Simulation summary

Within r2SCAN, the titanium gold silicide Ti5Au2Si2 (space group #64) is found to have a colour CIELAB (L*) of 77, a colour CIELAB (a*) of 2, a colour CIELAB (b*) of 1 and a colour CIELAB (C*) of 2.
TaVW4 (space group P4/mmm) was studied in r2SCAN, where its colour CIELAB (L*) equals 78, its colour CIELAB (a*) equals 1, its colour CIELAB (b*) equals 0.00 and its colour CIELAB (C*) equals 1.
Within r2SCAN, intermetallic Y2CuZn2 (space group #12) is found to have a colour CIELAB (L*) of 80, a colour CIELAB (a*) of 0.00, a colour CIELAB (b*) of 11 and a colour CIELAB (C*) of 11.
intermetallic LaZrIr (space group #129) was studied in r2SCAN, where its colour CIELAB (L*) equals 73, its colour CIELAB (a*) equals 6, its colour CIELAB (b*) equals 0.00 and its colour CIELAB (C*) equals 6.
diiron silicide (Fe2Si) (space group #63) was studied in r2SCAN, where its colour CIELAB (L*) equals 76, its colour CIELAB (a*) equals 1, its colour CIELAB (b*) equals 2 and its colour CIELAB (C*) equals 2.
YMgAl4 (space group P-3m1) was studied in r2SCAN, where its colour CIELAB (L*) equals 85, its colour CIELAB (a*) equals -1, its colour CIELAB (b*) equals -3 and its colour CIELAB (C*) equals 3.
Within r2SCAN, L21 GdCu2In is found to have a colour CIELAB (L*) of 81, a colour CIELAB (a*) of 0.00, a colour CIELAB (b*) of 24 and a colour CIELAB (C*) of 24.
intermetallic TiMoCr4 (space group #216) was studied in r2SCAN, where its colour CIELAB (L*) equals 85, its colour CIELAB (a*) equals -2, its colour CIELAB (b*) equals 5 and its colour CIELAB (C*) equals 5.
intermetallic Hf2PtGa2 (space group #127) was studied in r2SCAN, where its colour CIELAB (L*) equals 74, its colour CIELAB (a*) equals 2, its colour CIELAB (b*) equals -2 and its colour CIELAB (C*) equals 3.
Within r2SCAN, intermetallic InGa (space group #59) is found to have a colour CIELAB (L*) of 96, a colour CIELAB (a*) of 0.00, a colour CIELAB (b*) of 0.00 and a colour CIELAB (C*) of 1.
BaSrPt4 (space group F-43m) was studied in r2SCAN, where its colour CIELAB (L*) equals 84, its colour CIELAB (a*) equals -7, its colour CIELAB (b*) equals 17 and its colour CIELAB (C*) equals 18.
Within r2SCAN, Ba2RhSn2 (space group C2/m) is found to have a colour CIELAB (L*) of 71, a colour CIELAB (a*) of 1, a colour CIELAB (b*) of 4 and a colour CIELAB (C*) of 4.
intermetallic LaAu2In2 (space group #129) was studied in r2SCAN, where its colour CIELAB (L*) equals 77, its colour CIELAB (a*) equals 6, its colour CIELAB (b*) equals 10 and its colour CIELAB (C*) equals 11.
Within r²SCAN+rVV10, the strontium palladium gold antimonide Sr2PdAu3Sb4 (space group #115) is found to have a colour CIELAB (L*) of 72, a colour CIELAB (a*) of 0.00, a colour CIELAB (b*) of -4 and a colour CIELAB (C*) of 4.
intermetallic LaAg2In2 (space group #139) was studied in r2SCAN, where its colour CIELAB (L*) equals 77, its colour CIELAB (a*) equals 4, its colour CIELAB (b*) equals 16 and its colour CIELAB (C*) equals 16.
Within r2SCAN, As3 Cu4 P1 Sr2 (space group #115) is found to have a colour CIELAB (L*) of 60, a colour CIELAB (a*) of 9, a colour CIELAB (b*) of -11 and a colour CIELAB (C*) of 14.
the calcium zinc silicide CaZn2Si2 (space group #139) was studied in r2SCAN, where its colour CIELAB (L*) equals 77, its colour CIELAB (a*) equals 1, its colour CIELAB (b*) equals -1 and its colour CIELAB (C*) equals 1.
Within r2SCAN, C2 Ge1 Ti4 Zn1 (space group #187) is found to have a colour CIELAB (L*) of 75, a colour CIELAB (a*) of 3, a colour CIELAB (b*) of 2 and a colour CIELAB (C*) of 4.
intermetallic MoPdPt (space group #59) was studied in r2SCAN, where its colour CIELAB (L*) equals 82, its colour CIELAB (a*) equals 1, its colour CIELAB (b*) equals -3 and its colour CIELAB (C*) equals 3.
Within r²SCAN+rVV10, Sn6AsSe3S2 (space group C2/m) is found to have a colour CIELAB (L*) of 83, a colour CIELAB (a*) of -3, a colour CIELAB (b*) of -3 and a colour CIELAB (C*) of 4.
Within r2SCAN, the strontium calcium tin nitride Sr5Ca2Sn3N2 (space group #65) is found to have a colour CIELAB (L*) of 68, a colour CIELAB (a*) of -1, a colour CIELAB (b*) of 1 and a colour CIELAB (C*) of 2.
the zirconium cobalt iridium silicide Zr2CoIr3Si4 (space group #115) was studied in r2SCAN, where its colour CIELAB (L*) equals 77, its colour CIELAB (a*) equals 2, its colour CIELAB (b*) equals 0.00 and its colour CIELAB (C*) equals 2.
Within r2SCAN, intermetallic SrLa2Au (space group #99) is found to have a colour CIELAB (L*) of 83, a colour CIELAB (a*) of -1, a colour CIELAB (b*) of 5 and a colour CIELAB (C*) of 5.
Within r2SCAN, Ta6NbIr (space group Cmmm) is found to have a colour CIELAB (L*) of 82, a colour CIELAB (a*) of 0.00, a colour CIELAB (b*) of 3 and a colour CIELAB (C*) of 3.
the calcium ruthenium germanide Ca3Ru2Ge7 (space group #65) was studied in r2SCAN, where its colour CIELAB (L*) equals 75, its colour CIELAB (a*) equals 3, its colour CIELAB (b*) equals 0.00 and its colour CIELAB (C*) equals 3.
intermetallic TaRh3Ga2 (space group #123) was studied in r2SCAN, where its colour CIELAB (L*) equals 80, its colour CIELAB (a*) equals -2, its colour CIELAB (b*) equals 7 and its colour CIELAB (C*) equals 8.
Within r2SCAN, intermetallic Zn14GaAl (space group #123) is found to have a colour CIELAB (L*) of 95, a colour CIELAB (a*) of 3, a colour CIELAB (b*) of 11 and a colour CIELAB (C*) of 11.
Within r2SCAN, the hafnium nickel aluminum carbide Hf3NiAl2C (space group #227) is found to have a colour CIELAB (L*) of 76, a colour CIELAB (a*) of 0.00, a colour CIELAB (b*) of 2 and a colour CIELAB (C*) of 2.
intermetallic Sr4Pd3Sn (space group #25) was studied in r2SCAN, where its colour CIELAB (L*) equals 73, its colour CIELAB (a*) equals -1, its colour CIELAB (b*) equals 3 and its colour CIELAB (C*) equals 3.
Nb1 S1 Se1 (space group #187) was studied in r²SCAN+rVV10, where its colour CIELAB (L*) equals 64, its colour CIELAB (a*) equals -1, its colour CIELAB (b*) equals -7 and its colour CIELAB (C*) equals 7.
Within r2SCAN, the yttrium magnesium silicide Y4Mg7Si6 (space group #12) is found to have a colour CIELAB (L*) of 75, a colour CIELAB (a*) of 0.00, a colour CIELAB (b*) of 0.00 and a colour CIELAB (C*) of 0.00.
intermetallic BaSr2Zn6 (space group #191) was studied in r2SCAN, where its colour CIELAB (L*) equals 85, its colour CIELAB (a*) equals -2, its colour CIELAB (b*) equals 7 and its colour CIELAB (C*) equals 7.